Calculated properties

Fe6ZnCa5Te6O36 (P3) by r²SCAN+U => theoretical energy gap 0.40 eV
SnIn13Sc2MgK15O32 (Cm) by DFT (r2SCAN) => theoretical energy gap 2.43 eV